Computed values

Formula, Symmetry, Theory, Volume after relaxation with a machine learning potential [Å³/atom], "E_f (MLIP energies, MLIP-relaxed geometries) [eV atom⁻¹]", Energy relative to competing phases from a machine-learning potential at its own optimized geometries [meV/atom]
TaNi4Ir4Si, P-4m2, "the learned potential PET-OMATPES, at its own relaxed structure and not DFT's", 12.67, -0.406, 72